Relaxed structures from a DFT study of these cases:
- H2O adsorbed on a full inhibitor layer of (dimethylamino)dimethyl(octyl)silane (bound by SiMe2(nOct)(NMe2) → SiC11H26N* + CH3*; 1.3 per nm²) on bare W(110)
- the reaction C11H26NSi* + H2O → C11H27NSi + OH* at a full inhibitor layer of (dimethylamino)dimethyl(octyl)silane (bound by SiMe2(nOct)(NMe2) → SiC11H26N* + CH3*; 1.3 per nm²) on bare W(110)
- the reaction C11H26NSi* + H2O → C11H27NOSi + H* at a full inhibitor layer of (dimethylamino)dimethyl(octyl)silane (bound by SiMe2(nOct)(NMe2) → SiC11H26N* + CH3*; 1.3 per nm²) on bare W(110)

They can include metastable forms and reference structures, such as a clean host or a free molecule. Learned potentials proposed many of the starting structures, and made any amorphous part.

A slab (C24H60N2OSi2W84), relaxed in r2SCAN+rVV10 with the first 42 atoms held:
173
Lattice="12.9382 0 0 -5.9863 11.47 0 0 0 30" pbc="T T F"
W 3.862 0.273 6
W 11.586 0.819 6
W 6.373 1.365 6
W 1.159 1.912 6
W 8.883 2.458 6
W 3.669 3.004 6
W -1.545 3.55 6
W 6.179 4.096 6
W 0.965 4.643 6
W 8.69 5.189 6
W 3.476 5.735 6
W -1.738 6.281 6
W 5.986 6.827 6
W 0.772 7.374 6
W 8.497 7.92 6
W 3.283 8.466 6
W -1.931 9.012 6
W 5.793 9.558 6
W 0.579 10.104 6
W -4.635 10.651 6
W 3.09 11.197 6
W 0 0 8.235
W 7.724 0.546 8.235
W 2.51 1.092 8.235
W 10.235 1.639 8.235
W 5.021 2.185 8.235
W -0.193 2.731 8.235
W 7.531 3.277 8.235
W 2.317 3.823 8.235
W 10.042 4.37 8.235
W 4.828 4.916 8.235
W -0.386 5.462 8.235
W 7.338 6.008 8.235
W 2.124 6.554 8.235
W -3.09 7.101 8.235
W 4.635 7.647 8.235
W -0.579 8.193 8.235
W 7.145 8.739 8.235
W 1.931 9.285 8.235
W -3.283 9.832 8.235
W 4.441 10.378 8.235
W -0.772 10.924 8.235
W 3.864 0.278 10.477
W 11.579 0.823 10.47
W 6.383 1.352 10.464
W 1.161 1.924 10.452
W 8.888 2.464 10.474
W 3.666 3.025 10.47
W -1.536 3.572 10.488
W 6.177 4.089 10.484
W 0.958 4.643 10.478
W 8.685 5.196 10.467
W 3.478 5.739 10.468
W -1.744 6.281 10.479
W 5.979 6.818 10.489
W 0.76 7.359 10.482
W 8.505 7.92 10.468
W 3.281 8.472 10.473
W -1.931 9.014 10.481
W 5.788 9.556 10.462
W 0.584 10.104 10.468
W -4.635 10.652 10.466
W 3.088 11.201 10.464
W 0.013 0.015 12.583
W 7.705 0.522 12.63
W 2.538 1.105 12.643
W 10.268 1.623 12.623
W 5.031 2.228 12.641
W 7.59 3.271 12.639
W 2.378 3.832 12.595
W 7.375 6.009 12.595
W 2.159 6.573 12.612
W 4.614 7.645 12.637
W -0.593 8.216 12.619
W 1.899 9.278 12.627
W -3.324 9.851 12.642
W -0.142 2.715 12.686
W 10.094 4.348 12.67
W -3.09 7.133 12.686
W 7.109 8.78 12.658
W 4.457 10.388 12.651
W -0.797 10.953 12.691
W 4.877 4.929 12.832
W -0.37 5.484 12.783
C 5.337 8.928 14.349
C -2.586 11.124 14.372
H 0.368 2.057 14.641
H 2.973 0.654 14.691
H 8.529 7.764 14.658
H 6.413 9.003 14.7
H 4.896 9.927 14.667
H 7.301 0.741 14.799
Si -1.361 4.05 14.834
H 7.465 5.439 14.841
H -1.526 11.16 14.752
Si 5.633 3.093 14.928
H 8.169 3.344 14.872
N -0.171 5.497 15.03
H 4.858 8.208 15.034
H -3.104 10.403 15.031
H 1.616 4.383 15.073
N 5.403 4.941 15.084
O -3.586 7.401 15.087
H 8.937 1.272 15.243
H 1.807 6.134 15.276
H -3.071 8.198 15.282
C -0.288 2.565 15.408
H 6.41 6.763 15.437
H -0.175 7.57 15.434
H -5.693 11.318 15.44
C 7.431 2.791 15.507
C 1.175 5.27 15.532
C 6.6 5.69 15.483
H 11.106 1.046 15.573
C 7.885 1.336 15.552
H -1.753 6.75 15.58
H 4.057 6.379 15.841
C -0.694 6.656 15.763
H 1.704 10.158 15.812
H 3.462 4.716 15.859
C 4.335 5.336 16.014
H 0.474 2.993 16.071
C 11.958 1.424 16.155
H 3.524 2.524 16.201
H 9.699 5.073 16.184
C 4.595 2.366 16.345
C 10.417 4.264 16.321
C -0.008 0.279 16.412
H 4.758 1.287 16.378
H 3.292 10.639 16.351
H 7.566 3.267 16.488
H 9.868 3.336 16.48
H 6.905 5.436 16.507
H 7.779 9.174 16.533
H 1.181 5.157 16.628
H 2.202 7.95 16.627
C 2.24 10.604 16.662
H -0.529 6.531 16.843
C 7.732 0.561 16.856
H 0.916 0.683 16.85
H 5.499 10.217 16.866
H 11.556 1.793 17.106
H 4.67 5.223 17.054
H 6.687 0.556 17.186
H -1.923 4.464 17.218
H 4.89 2.776 17.316
C 6.411 10.638 17.305
H 3.731 8.379 17.372
C 7.431 9.526 17.513
H 8.308 1.06 17.646
H 8.365 6.935 17.602
C 2.652 8.297 17.565
H 6.052 7.896 17.767
C 2.103 9.688 17.868
H -4.622 9.936 18.016
H 1.045 9.608 18.153
H 2.746 6.277 18.288
C 6.9 8.34 18.306
H 6.116 11.054 18.277
C 7.95 7.265 18.56
C 2.417 7.256 18.655
H 2.624 10.125 18.728
H 6.556 5.619 18.804
H 1.339 7.165 18.838
H 8.787 7.706 19.114
C 7.4 6.073 19.332
H 6.496 8.692 19.264
H 8.158 5.299 19.473
H 4.211 7.68 19.791
C 3.137 7.565 19.962
H 7.04 6.375 20.318
H 2.774 8.49 20.413
H 2.999 6.766 20.692

A slab (C24H58N2Si2W84), relaxed in r2SCAN+rVV10 with the first 42 atoms held:
170
Lattice="12.9382 0 0 -5.9863 11.47 0 0 0 30" pbc="T T F"
W 3.862 0.273 6
W 11.586 0.819 6
W 6.373 1.365 6
W 1.159 1.912 6
W 8.883 2.458 6
W 3.669 3.004 6
W -1.545 3.55 6
W 6.179 4.096 6
W 0.965 4.643 6
W 8.69 5.189 6
W 3.476 5.735 6
W -1.738 6.281 6
W 5.986 6.827 6
W 0.772 7.374 6
W 8.497 7.92 6
W 3.283 8.466 6
W -1.931 9.012 6
W 5.793 9.558 6
W 0.579 10.104 6
W -4.635 10.651 6
W 3.09 11.197 6
W 0 0 8.235
W 7.724 0.546 8.235
W 2.51 1.092 8.235
W 10.235 1.639 8.235
W 5.021 2.185 8.235
W -0.193 2.731 8.235
W 7.531 3.277 8.235
W 2.317 3.823 8.235
W 10.042 4.37 8.235
W 4.828 4.916 8.235
W -0.386 5.462 8.235
W 7.338 6.008 8.235
W 2.124 6.554 8.235
W -3.09 7.101 8.235
W 4.635 7.647 8.235
W -0.579 8.193 8.235
W 7.145 8.739 8.235
W 1.931 9.285 8.235
W -3.283 9.832 8.235
W 4.441 10.378 8.235
W -0.772 10.924 8.235
W 3.863 0.279 10.477
W 11.583 0.823 10.473
W 6.386 1.351 10.464
W 1.161 1.922 10.458
W 8.888 2.464 10.478
W 3.664 3.024 10.468
W -1.534 3.567 10.483
W 6.175 4.088 10.486
W 0.959 4.642 10.477
W 8.672 5.188 10.457
W 3.477 5.739 10.47
W -1.745 6.278 10.473
W 5.978 6.816 10.493
W 0.762 7.359 10.48
W 8.504 7.92 10.465
W 3.284 8.473 10.474
W -1.927 9.025 10.472
W 5.793 9.556 10.469
W 0.588 10.104 10.468
W -4.632 10.652 10.473
W 3.089 11.203 10.468
W 0.019 0.018 12.594
W 7.717 0.519 12.635
W 2.541 1.099 12.648
W 10.271 1.626 12.627
W 5.022 2.225 12.635
W 2.371 3.836 12.599
W 7.392 6.004 12.613
W 2.15 6.572 12.615
W -3.086 7.119 12.61
W 4.617 7.643 12.636
W -0.598 8.223 12.613
W 1.902 9.274 12.626
W -0.152 2.734 12.687
W 7.577 3.267 12.653
W 10.077 4.35 12.672
W 7.133 8.766 12.666
W -3.316 9.825 12.653
W 4.465 10.387 12.654
W -0.793 10.954 12.683
W 4.876 4.931 12.829
W -0.396 5.503 12.778
C 5.353 8.927 14.347
C -2.561 11.091 14.37
H 0.383 2.221 14.648
H 2.976 0.592 14.726
H 6.409 8.98 14.733
H 4.915 9.921 14.675
H 8.432 1.001 14.814
H -1.506 11.124 14.758
Si 5.611 3.108 14.917
H 8.207 3.238 14.918
Si -1.486 4.092 14.853
H 7.4 5.444 14.938
N -0.419 5.642 15.021
H 4.837 8.189 14.988
H -3.062 10.306 14.971
N 5.333 4.942 15.077
H -2.156 6.838 15.249
H 6.752 0.691 15.257
H 1.44 4.714 15.282
H -0.614 7.724 15.329
H -5.69 11.431 15.272
C -0.313 2.679 15.411
C 7.394 2.761 15.514
C 6.508 5.692 15.54
H 1.458 6.471 15.464
H 6.329 6.766 15.483
H 11.115 1.119 15.61
C 7.644 1.251 15.572
C -1.126 6.789 15.609
H 3.354 4.676 15.737
C 0.883 5.558 15.679
H 3.915 6.347 15.764
C 4.208 5.311 15.951
H 3.195 10.477 16.039
C 12.001 1.487 16.147
H 0.422 3.143 16.079
H 3.538 2.442 16.212
H 7.935 9.268 16.205
C 0.079 0.361 16.282
H 9.584 5.002 16.298
H 1.493 10.176 16.256
H 4.855 1.296 16.441
C 4.617 2.359 16.356
C 10.353 4.236 16.397
H 7.512 3.223 16.503
H 1.033 0.781 16.63
H 9.857 3.283 16.581
H 6.751 5.433 16.578
H -1.136 6.716 16.705
C 2.367 10.63 16.744
H 0.778 5.461 16.771
C 8.113 0.657 16.895
H 5.693 10.236 16.853
H 4.486 5.198 17.007
H 8.582 6.978 17.023
H 2.237 8.04 17.024
H 11.663 1.808 17.139
H 9.029 1.154 17.236
C 7.724 9.606 17.229
C 6.639 10.677 17.191
H 4.885 2.833 17.306
H -1.961 4.469 17.268
H 3.943 8.321 17.311
H -4.28 10.058 17.588
H 7.351 0.842 17.664
H 6.433 7.968 17.755
C 2.95 8.407 17.773
C 2.652 9.881 18.037
C 8.462 7.324 18.058
C 7.385 8.401 18.092
H 6.454 11.052 18.206
H -3.512 7.767 18.336
H 3.492 10.351 18.562
H 3.037 6.469 18.697
H 1.785 9.965 18.705
H 7.176 5.718 18.753
H 8.898 5.354 18.879
C 8.156 6.149 18.976
C 2.882 7.509 19.005
H 7.22 8.723 19.128
H 1.869 7.555 19.42
H 4.912 7.836 19.69
H 8.136 6.467 20.021
C 3.894 7.872 20.084
H 3.724 8.88 20.468
H 3.838 7.184 20.93

A slab (C13H33NOSiW84), relaxed in r2SCAN+rVV10 with the first 42 atoms held:
133
Lattice="12.9382 0 0 -5.9863 11.47 0 0 0 30" pbc="T T F"
W 3.862 0.273 6
W 11.586 0.819 6
W 6.373 1.365 6
W 1.159 1.912 6
W 8.883 2.458 6
W 3.669 3.004 6
W -1.545 3.55 6
W 6.179 4.096 6
W 0.965 4.643 6
W 8.69 5.189 6
W 3.476 5.735 6
W -1.738 6.281 6
W 5.986 6.827 6
W 0.772 7.374 6
W 8.497 7.92 6
W 3.283 8.466 6
W -1.931 9.012 6
W 5.793 9.558 6
W 0.579 10.104 6
W -4.635 10.651 6
W 3.09 11.197 6
W 0 0 8.235
W 7.724 0.546 8.235
W 2.51 1.092 8.235
W 10.235 1.639 8.235
W 5.021 2.185 8.235
W -0.193 2.731 8.235
W 7.531 3.277 8.235
W 2.317 3.823 8.235
W 10.042 4.37 8.235
W 4.828 4.916 8.235
W -0.386 5.462 8.235
W 7.338 6.008 8.235
W 2.124 6.554 8.235
W -3.09 7.101 8.235
W 4.635 7.647 8.235
W -0.579 8.193 8.235
W 7.145 8.739 8.235
W 1.931 9.285 8.235
W -3.283 9.832 8.235
W 4.441 10.378 8.235
W -0.772 10.924 8.235
W 3.87 0.282 10.482
W 11.589 0.822 10.473
W 6.375 1.344 10.458
W 1.159 1.92 10.457
W 8.885 2.454 10.487
W 3.663 3.021 10.479
W -1.55 3.549 10.474
W 6.174 4.084 10.491
W 0.961 4.644 10.473
W 8.687 5.19 10.463
W 3.475 5.734 10.47
W -1.735 6.286 10.472
W 5.98 6.812 10.49
W 0.768 7.372 10.475
W 8.502 7.922 10.46
W 3.282 8.468 10.467
W -1.923 9.024 10.48
W 5.798 9.558 10.47
W 0.589 10.108 10.47
W -4.627 10.654 10.476
W 3.092 11.212 10.477
W 0.013 0.053 12.61
W -0.204 2.729 12.632
W 7.533 3.325 12.604
W 2.323 3.826 12.614
W 10.043 4.371 12.627
W -0.393 5.459 12.636
W 7.369 6.01 12.621
W 2.123 6.573 12.623
W -3.079 7.109 12.623
W 4.61 7.627 12.626
W -0.589 8.185 12.633
W 1.917 9.28 12.618
W 4.504 10.34 12.621
W 7.706 0.509 12.668
W 2.523 1.103 12.667
W 10.248 1.661 12.708
W 5.027 2.249 12.68
W 7.156 8.769 12.654
W -3.307 9.814 12.655
W -0.769 10.978 12.674
W 4.828 4.929 12.853
O 8.953 1.16 14.301
C 5.385 8.933 14.323
C -2.534 11.074 14.352
H 2.974 0.546 14.732
H 6.431 8.966 14.734
H 4.932 9.898 14.699
H 9.199 0.383 14.824
H -1.49 11.116 14.764
H 4.861 8.152 14.905
H -3.033 10.257 14.92
Si 5.169 3.123 15.096
N 5.023 4.993 15.102
H 7.131 5.261 15.192
H 2.939 5.018 15.509
H 6.178 6.732 15.457
H 6.742 0.64 15.555
H 7.649 2.997 15.597
H 3.734 6.578 15.648
C 6.221 5.661 15.651
C 3.851 5.509 15.842
H 2.778 2.781 15.887
C 6.724 2.718 16.122
H 2.3 10.427 16.207
C 3.779 2.564 16.262
H 3.846 1.485 16.41
C 6.796 1.233 16.478
H 6.29 5.507 16.734
H 8.924 1.333 16.795
H 3.979 5.355 16.92
H 3.831 8.529 16.851
H 6.702 3.313 17.044
H 5.92 0.942 17.069
H 6.432 8.579 17.069
C 8.057 0.834 17.242
H 3.898 3.026 17.248
C 2.289 10.795 17.246
H 4.422 10.857 17.476
H 1.426 10.301 17.71
C 3.762 8.842 17.901
C 3.568 10.353 17.944
C 6.314 8.839 18.125
H 6.399 9.924 18.207
H 7.999 1.202 18.274
H 2.862 8.359 18.298
H 4.98 7.237 18.641
C 4.982 8.332 18.664
H 7.154 8.402 18.667
H 3.551 10.69 18.989
H 4.885 8.612 19.719

A molecule (C11H27NSi), relaxed in r2SCAN+rVV10:
40
C11H27NSi
Si -1.176 2.152 0.095
C -3.039 2.16 0.21
H -3.512 2.454 -0.728
H -3.406 1.16 0.453
H -3.38 2.842 0.992
C 3.025 -4.747 -1.877
C 1.642 -4.322 -1.404
C 1.675 -3.078 -0.525
C 0.298 -2.641 -0.043
C 0.331 -1.397 0.834
C -1.053 -0.957 1.293
C -1.047 0.236 2.248
C -0.402 1.508 1.679
H 3.5 -3.954 -2.46
H 2.981 -5.639 -2.504
H 3.678 -4.967 -1.03
H 0.997 -4.134 -2.268
H 1.174 -5.142 -0.848
H 2.321 -3.264 0.341
H 2.142 -2.255 -1.08
H -0.346 -2.452 -0.911
H -0.172 -3.464 0.509
H 0.811 -0.586 0.276
H 0.963 -1.584 1.712
H -1.66 -0.725 0.409
H -1.549 -1.8 1.786
H -0.526 -0.054 3.168
H -2.078 0.457 2.544
H -0.47 2.313 2.42
H 0.668 1.341 1.52
C 0.798 4.073 -0.005
N -0.611 3.769 -0.168
C -1.207 4.568 -1.222
H 1.39 3.845 -0.906
H 0.93 5.139 0.21
H 1.221 3.514 0.829
H -2.275 4.366 -1.302
H -0.749 4.383 -2.206
H -1.088 5.634 -1
H -0.796 1.247 -1.042

A slab (C13H33NOSiW84), relaxed in r2SCAN+rVV10 with the first 42 atoms held:
133
Lattice="12.9382 0 0 -5.9863 11.47 0 0 0 30" pbc="T T F"
W 3.862 0.273 6
W 11.586 0.819 6
W 6.373 1.366 6
W 1.159 1.912 6
W 8.883 2.458 6
W 3.669 3.004 6
W -1.545 3.55 6
W 6.18 4.096 6
W 0.966 4.643 6
W 8.69 5.189 6
W 3.476 5.735 6
W -1.738 6.281 6
W 5.986 6.827 6
W 0.772 7.374 6
W 8.497 7.92 6
W 3.283 8.466 6
W -1.931 9.012 6
W 5.793 9.558 6
W 0.579 10.104 6
W -4.635 10.651 6
W 3.09 11.197 6
W 0 0 8.235
W 7.724 0.546 8.235
W 2.51 1.092 8.235
W 10.235 1.639 8.235
W 5.021 2.185 8.235
W -0.193 2.731 8.235
W 7.531 3.277 8.235
W 2.317 3.823 8.235
W 10.042 4.37 8.235
W 4.828 4.916 8.235
W -0.386 5.462 8.235
W 7.338 6.008 8.235
W 2.124 6.554 8.235
W -3.09 7.1 8.235
W 4.635 7.647 8.235
W -0.579 8.193 8.235
W 7.145 8.739 8.235
W 1.931 9.285 8.235
W -3.283 9.832 8.235
W 4.442 10.378 8.235
W -0.772 10.924 8.235
W 3.871 0.282 10.483
W 11.593 0.822 10.466
W 6.385 1.352 10.469
W 1.164 1.921 10.455
W 8.885 2.468 10.491
W 3.671 3.021 10.479
W -1.544 3.553 10.478
W 6.175 4.094 10.481
W 0.967 4.645 10.469
W 8.684 5.19 10.475
W 3.478 5.738 10.47
W -1.737 6.284 10.47
W 5.979 6.813 10.491
W 0.77 7.372 10.472
W 8.497 7.924 10.461
W 3.286 8.475 10.473
W -1.927 9.022 10.476
W 5.795 9.56 10.47
W 0.583 10.099 10.459
W -4.628 10.654 10.475
W 3.092 11.213 10.473
W 0.002 0.059 12.605
W 7.677 0.483 12.621
W -0.199 2.742 12.636
W 2.329 3.833 12.607
W 10.101 4.439 12.638
W -0.375 5.469 12.641
W 7.378 5.984 12.62
W 2.13 6.57 12.625
W -3.082 7.123 12.63
W 4.608 7.637 12.625
W -0.587 8.188 12.629
W 1.912 9.288 12.617
W 2.519 1.105 12.669
W 10.301 1.637 12.682
W 5.022 2.248 12.684
W 7.581 3.312 12.657
W 7.139 8.784 12.656
W -3.313 9.815 12.651
W 4.47 10.384 12.654
W -0.783 10.975 12.677
W 4.84 4.928 12.84
O 8.557 1.824 14.008
C 5.378 8.952 14.321
C -2.548 11.066 14.356
H 2.957 0.535 14.738
H 6.422 8.984 14.737
H 4.918 9.91 14.708
H -1.503 11.109 14.765
H 4.853 8.16 14.89
H -3.043 10.245 14.921
H 8.547 1.714 14.969
Si 5.058 3.119 15.107
N 4.954 4.986 15.108
H 7.057 5.267 15.235
H 6.69 0.692 15.47
H 2.861 5.019 15.47
H 6.092 6.72 15.525
H 3.652 6.583 15.584
C 6.139 5.645 15.694
H 2.641 2.735 15.818
C 3.766 5.52 15.808
H 7.471 3.172 15.863
H 2.255 10.399 16.132
C 3.634 2.574 16.24
C 6.549 2.715 16.241
C 6.739 1.209 16.441
H 3.734 1.504 16.44
H 8.909 1.283 16.663
H 6.19 5.465 16.775
H 3.804 8.494 16.803
H 3.871 5.393 16.892
H 5.898 0.805 17.016
C 8.035 0.811 17.145
H 6.416 8.594 17.057
H 3.695 3.082 17.208
H 6.368 3.189 17.215
C 2.259 10.773 17.166
H 4.395 10.827 17.356
H 1.402 10.298 17.66
C 3.731 8.829 17.844
C 3.547 10.342 17.854
C 6.28 8.845 18.112
H 8.04 1.212 18.165
H 2.826 8.359 18.246
H 6.358 9.929 18.203
H 4.947 7.233 18.605
C 4.942 8.328 18.628
H 7.113 8.407 18.664
H 3.551 10.704 18.89
H 4.826 8.609 19.681
